Computed values

a regular O atom near the interface of amorphous HfO2 on amorphous InGaZnO4, 0.8 Å into the amorphous HfO2 from interface 1, total charge +1, reaction: O-H → H on another O, sought towards the channel's middle / HISS (remark: one path at one site in one model; may include a change elsewhere in the stack; not checked against measurements) / forward barrier: 0.30 eV
the reaction C2H5* → CH3* + CH2* on Si-terminated Mo3Si(110) / rev-vdW-DF2 (remark: this method missed its lab check) / activation barrier from the adsorbed reactant: 1.89 eV